Computed values

crystal; space group; system; theory; result; experimental value
PbGeSi4N8; I-4; -; HSE06; "theoretical smallest direct gap 3.642 eV; shear modulus (Hill average) 117.5 GPa; Young's modulus (Hill average) 301.7 GPa; elastic constant C11 347.1 GPa; elastic constant C12 178.3 GPa; elastic constant C13 185.6 GPa"; -
PbCd2ZnSe4; Cm; +0.8% biaxial strain in the (010) plane; HSE06; "theoretical smallest direct gap 1.907 eV; energy relative to the unstrained cell 0.618 meV/atom; mean in-plane stress, positive in tension 0.512 GPa"; -
SrSc₂HfO₆; P4/mmm; -; r2SCAN; theoretical smallest direct gap 2.042 eV; -
GaBr₂ (gallium dibromide); C2/m; at 3 GPa; HSE06; "theoretical smallest direct gap 3.452 eV; hole mass (harmonic mean over directions) 0.770 m_e; median energy of the optical transitions 7.756 eV"; -
HfZrO₂Se₂; Pmm2; at 2.5 GPa; GLLB-SC; theoretical smallest direct gap 2.025 eV; -
CuAl2S3I; Cm; -; DD-RSH-CAM; theoretical smallest direct gap 3.531 eV; -
Cd₃ZnSSe₃; P3m1; +1.5% uniaxial strain along [1-100], other dimensions held; HSE06; "theoretical smallest direct gap 1.527 eV; energy relative to the unstrained cell 1.037 meV/atom; uniaxial stress, positive in tension 1.086 GPa"; -
kyanite (Al₂SiO₅); -; -0.8% uniaxial strain along [100]; PBE0@PBE; theoretical smallest direct gap 8.647 eV; unstrained Al2SiO5 (kyanite, P-1): band gap 9.4 eV (300 K, normal-incidence specular reflectance)
HgZn₄S₃Se₂; Imm2; -; optPBE-vdW; theoretical smallest direct gap 0.688 eV; -
KNa₄Br₅; Immm; -; HISS+SOC; theoretical smallest direct gap 5.629 eV; -
KNa₂YCl₆; R3; -3% biaxial strain in the (0001) plane; PBEsol; theoretical smallest direct gap 5.284 eV; -
C₄H₅IN₂O; P1̄; -; HSE06+D3; theoretical smallest direct gap 4.943 eV; -
CB₄Cl₆O; R3m; -; HSE06+D3; theoretical smallest direct gap 5.476 eV; -
Mg₃Sn₃Se₂Te₄; C2/m; -; HSE06; theoretical smallest direct gap 0.807 eV; -
Lu₂Si₂S₇; C2/m; -; HSE06; theoretical smallest direct gap 3.094 eV; -
BiSH; P3m1; on the lattice of BiSF; TASK; theoretical smallest direct gap 1.851 eV; -